Relaxed structures from a DFT study of Al on Sc's site next to Al on Sc's site in Sc2O3 (Ia-3)

They can include metastable forms, forms that only their symmetry keeps from distorting, and reference structures, such as a clean host or a free molecule. Many lattices were held, and may come from another functional. Learned potentials proposed many of the starting structures, and made any amorphous part.

A supercell with the defect (2 Al, 48 O and 30 Sc atoms, charge +1, net moment 1 μB), relaxed in r2SCAN:
80
Lattice="0 9.8337 0 0 0 -9.8337 -9.8337 0 0" pbc="T T T"
Al -0.058 0.001 -9.79
Sc -2.433 2.074 -9.818
Sc -7.367 2.772 -9.826
Sc -9.828 4.896 -9.832
Sc -7.399 7.78 -9.832
O -1.332 8.598 -8.982
O -6.307 1.297 -8.883
O -3.516 3.626 -8.895
O -8.446 6.237 -8.901
O -0.81 1.299 -8.594
O -8.881 3.525 -8.555
O -3.975 6.327 -8.553
O -5.896 8.449 -8.572
O -3.611 0.932 -8.452
O -6.215 3.973 -8.458
O -1.288 5.883 -8.462
O -8.609 9.015 -8.529
Sc -9.822 7.405 -7.76
Sc -4.903 2.467 -7.722
Sc -7.053 0.014 -7.384
Sc -7.722 4.936 -7.374
Sc -2.802 4.926 -7.384
Sc -2.073 9.82 -7.39
Sc -9.811 2.442 -7.038
Sc -4.926 7.378 -7.032
O -8.537 0.933 -6.273
O -1.278 3.966 -6.326
O -6.209 5.867 -6.296
O -3.628 8.897 -6.315
O -5.855 1.393 -6.193
O -3.97 3.53 -6.209
O -8.884 6.342 -6.195
O -0.918 8.451 -6.216
O -1.367 1.281 -5.864
O -8.434 3.628 -5.866
O -3.531 6.213 -5.866
O -6.339 8.554 -5.858
Sc -9.821 0.02 -4.888
Sc -7.363 2.118 -4.916
Sc -2.452 2.801 -4.927
Sc -9.827 4.907 -4.927
Sc -4.91 4.918 -4.92
Sc -7.362 7.042 -4.878
Sc -2.466 7.731 -4.93
Sc -4.92 9.828 -4.912
O -3.528 1.28 -3.97
O -6.292 3.623 -3.971
O -1.39 6.198 -3.98
O -8.328 8.618 -3.697
O -8.814 1.342 -3.577
O -0.921 3.479 -3.628
O -5.862 6.293 -3.624
O -3.981 8.44 -3.623
O -1.288 8.896 -3.551
O -6.247 0.923 -3.465
O -3.612 3.971 -3.528
O -8.552 5.86 -3.516
Sc -4.905 2.461 -2.804
Sc -0.026 7.369 -2.839
Al -7.627 0.127 -2.549
Sc -7.032 4.896 -2.454
Sc -2.104 4.893 -2.467
Sc -2.804 9.816 -2.439
Sc -0.007 2.373 -2.092
Sc -4.969 7.385 -2.116
O -6.419 8.956 -1.472
O -8.541 3.87 -1.396
O -3.618 5.873 -1.405
O -1.248 0.827 -1.277
O -3.952 1.395 -1.289
O -5.858 3.517 -1.281
O -0.902 6.319 -1.293
O -9.225 8.44 -1.117
O -8.449 1.019 -1.011
O -1.382 3.602 -0.943
O -6.327 6.228 -0.94
O -3.617 8.548 -0.937
Sc -4.951 0.032 -0.018
Sc -4.912 4.924 -0.006
Sc -2.464 7.051 -0.012

A supercell with the defect (2 Al, 48 O and 30 Sc atoms, charge +1, net moment 1 μB), relaxed in HSE06:
80
Lattice="0 9.8337 0 0 0 -9.8337 -9.8337 0 0" pbc="T T T"
Al -0.059 0.015 -9.78
Sc -2.435 2.074 -9.821
Sc -7.366 2.773 -9.827
Sc -7.383 7.777 -9.82
O -1.327 8.598 -8.981
O -6.301 1.299 -8.881
O -3.515 3.626 -8.891
O -8.445 6.241 -8.898
O -0.815 1.303 -8.59
O -8.879 3.53 -8.555
O -3.971 6.324 -8.552
O -5.893 8.453 -8.568
O -3.608 0.936 -8.454
O -6.213 3.97 -8.457
O -1.288 5.889 -8.464
O -8.602 9.012 -8.531
Sc -9.822 7.406 -7.76
Sc -4.902 2.469 -7.72
Sc -7.052 0.018 -7.382
Sc -7.719 4.937 -7.374
Sc -2.799 4.926 -7.384
Sc -2.072 9.821 -7.389
Sc -9.81 2.445 -7.037
Sc -4.923 7.376 -7.031
O -8.537 0.936 -6.269
O -1.278 3.963 -6.324
O -6.209 5.871 -6.292
O -3.627 8.894 -6.314
O -5.857 1.392 -6.193
O -3.967 3.533 -6.209
O -8.881 6.341 -6.196
O -0.92 8.454 -6.217
O -1.367 1.283 -5.868
O -8.434 3.628 -5.871
O -3.532 6.213 -5.87
O -6.337 8.554 -5.861
Sc -9.822 0.021 -4.886
Sc -7.364 2.121 -4.916
Sc -2.453 2.8 -4.925
Sc -9.827 4.904 -4.929
Sc -4.909 4.917 -4.919
Sc -7.36 7.043 -4.88
Sc -2.469 7.73 -4.933
Sc -4.92 9.828 -4.914
O -3.533 1.28 -3.967
O -6.292 3.622 -3.966
O -1.391 6.195 -3.983
O -8.344 8.62 -3.691
O -8.815 1.35 -3.581
O -0.924 3.481 -3.626
O -5.866 6.29 -3.623
O -3.981 8.441 -3.624
O -1.293 8.89 -3.555
O -6.247 0.926 -3.468
O -3.613 3.967 -3.529
O -8.551 5.863 -3.524
Sc -0.037 7.355 -2.852
Sc -4.905 2.464 -2.802
Al -7.624 0.134 -2.554
Sc -7.032 4.897 -2.453
Sc -2.104 4.89 -2.464
Sc -2.806 9.815 -2.44
Sc -0.003 2.374 -2.089
Sc -4.967 7.382 -2.119
O -6.425 8.952 -1.467
O -8.539 3.875 -1.391
O -3.618 5.874 -1.403
O -1.252 0.83 -1.277
O -3.951 1.391 -1.29
O -5.861 3.522 -1.281
O -0.907 6.311 -1.299
O -9.236 8.418 -1.107
O -8.456 1.017 -1.014
O -1.379 3.597 -0.945
O -6.322 6.23 -0.941
O -3.62 8.547 -0.941
Sc -4.947 0.034 -0.015
Sc -9.829 4.899 -0.001
Sc -4.91 4.923 -0.004
Sc -2.462 7.049 -0.016

A supercell with the defect (2 Al, 48 O and 30 Sc atoms, charge +1, net moment 1 μB), relaxed in PBEsol:
80
Lattice="0 9.8337 0 0 0 -9.8337 -9.8337 0 0" pbc="T T T"
Sc -2.433 2.067 -9.819
Sc -7.365 2.777 -9.825
Sc -9.831 4.896 -9.829
Al -0.049 9.817 -9.812
O -1.335 8.588 -8.982
O -6.299 1.299 -8.877
O -3.519 3.623 -8.891
O -8.449 6.235 -8.898
O -0.819 1.297 -8.595
O -8.88 3.529 -8.552
O -3.975 6.32 -8.551
O -5.9 8.452 -8.572
O -3.61 0.932 -8.454
O -6.213 3.971 -8.453
O -1.29 5.881 -8.458
O -8.608 9.005 -8.525
Sc -9.826 7.4 -7.766
Sc -4.902 2.463 -7.723
Sc -7.047 0.012 -7.385
Sc -7.73 4.932 -7.372
Sc -2.807 4.921 -7.38
Sc -2.069 9.817 -7.394
Sc -9.815 2.44 -7.034
Sc -4.924 7.376 -7.03
O -8.54 0.934 -6.275
O -1.282 3.963 -6.318
O -6.209 5.864 -6.294
O -3.631 8.892 -6.312
O -5.859 1.387 -6.189
O -3.969 3.529 -6.206
O -8.883 6.332 -6.198
O -0.923 8.45 -6.219
O -1.37 1.279 -5.868
O -8.439 3.625 -5.865
O -3.533 6.21 -5.866
O -6.338 8.548 -5.862
Sc -9.827 0.018 -4.895
Sc -7.37 2.107 -4.912
Sc -2.454 2.803 -4.925
Sc -9.829 4.909 -4.923
Sc -4.911 4.913 -4.919
Sc -7.364 7.031 -4.884
Sc -2.464 7.732 -4.928
Sc -4.925 9.824 -4.909
O -3.538 1.278 -3.968
O -6.294 3.619 -3.967
O -1.389 6.199 -3.97
O -8.33 8.612 -3.74
O -8.829 1.337 -3.578
O -0.924 3.487 -3.626
O -5.863 6.29 -3.624
O -3.977 8.44 -3.622
O -1.286 8.891 -3.552
O -6.255 0.919 -3.466
O -3.615 3.965 -3.529
O -8.551 5.868 -3.516
Sc -4.911 2.454 -2.806
Sc -0.014 7.385 -2.816
Al -7.653 0.108 -2.529
Sc -7.025 4.898 -2.452
Sc -2.103 4.895 -2.469
Sc -2.809 9.816 -2.441
Sc -0.007 2.386 -2.087
Sc -4.963 7.384 -2.111
O -6.393 8.959 -1.468
O -8.542 3.886 -1.392
O -3.62 5.873 -1.401
O -1.243 0.835 -1.289
O -3.948 1.389 -1.289
O -5.859 3.522 -1.279
O -0.914 6.31 -1.289
O -9.145 8.481 -1.162
O -8.429 1.085 -1.003
O -1.382 3.602 -0.944
O -6.324 6.231 -0.944
O -3.61 8.546 -0.939
Sc -4.947 0.027 -0.015
Sc -4.913 4.922 -0.003
Sc -2.465 7.042 -0.008
Sc -7.415 7.787 -0.012

A supercell with the defect (2 Al, 48 O and 30 Sc atoms, charge +1, net moment 1 μB), relaxed in RPBE:
80
Lattice="0 9.8337 0 0 0 -9.8337 -9.8337 0 0" pbc="T T T"
Sc -2.431 2.072 -9.815
Sc -7.37 2.767 -9.829
Sc -9.829 4.896 -9.829
Al -0.048 9.823 -9.809
O -1.343 8.598 -8.989
O -6.31 1.294 -8.882
O -3.507 3.628 -8.897
O -8.438 6.232 -8.903
O -0.808 1.306 -8.603
O -8.884 3.518 -8.558
O -3.979 6.332 -8.557
O -5.897 8.441 -8.576
O -8.614 9.017 -8.521
O -3.613 0.928 -8.444
O -6.21 3.975 -8.444
O -1.285 5.88 -8.448
Sc -9.822 7.403 -7.762
Sc -4.903 2.464 -7.719
Sc -7.053 0.011 -7.386
Sc -7.724 4.933 -7.373
Sc -2.802 4.924 -7.382
Sc -2.073 9.816 -7.394
Sc -9.814 2.439 -7.04
Sc -4.926 7.378 -7.035
O -8.543 0.928 -6.28
O -1.276 3.967 -6.332
O -6.205 5.862 -6.304
O -3.635 8.899 -6.324
O -5.854 1.399 -6.185
O -3.973 3.519 -6.202
O -8.888 6.348 -6.191
O -0.917 8.44 -6.214
O -1.379 1.274 -5.865
O -8.428 3.629 -5.861
O -3.522 6.207 -5.863
O -6.352 8.555 -5.857
Sc -9.824 0.015 -4.892
Sc -7.368 2.112 -4.911
Sc -2.453 2.797 -4.926
Sc -9.828 4.909 -4.924
Sc -4.911 4.915 -4.919
Sc -7.365 7.039 -4.881
Sc -2.465 7.729 -4.929
Sc -4.925 9.824 -4.909
O -3.524 1.273 -3.973
O -6.303 3.624 -3.972
O -1.399 6.195 -3.977
O -8.317 8.617 -3.73
O -8.827 1.341 -3.575
O -0.917 3.472 -3.632
O -5.858 6.299 -3.628
O -3.983 8.43 -3.626
O -6.248 0.917 -3.453
O -3.618 3.97 -3.519
O -8.556 5.861 -3.505
O -1.284 8.897 -3.544
Sc -4.91 2.455 -2.802
Sc -0.015 7.383 -2.82
Al -7.645 0.113 -2.53
Sc -7.032 4.897 -2.452
Sc -2.108 4.894 -2.469
Sc -2.802 9.817 -2.44
Sc -0.01 2.381 -2.092
Sc -4.967 7.386 -2.114
O -6.396 8.959 -1.478
O -8.547 3.885 -1.404
O -3.622 5.87 -1.413
O -1.238 0.826 -1.294
O -3.951 1.4 -1.285
O -5.856 3.509 -1.275
O -0.904 6.323 -1.285
O -9.166 8.468 -1.152
O -8.422 1.064 -0.996
O -1.392 3.607 -0.94
O -6.337 6.226 -0.939
O -3.604 8.55 -0.933
Sc -4.951 0.028 -0.018
Sc -4.914 4.922 -0.004
Sc -2.465 7.05 -0.008
Sc -7.415 7.784 -0.013
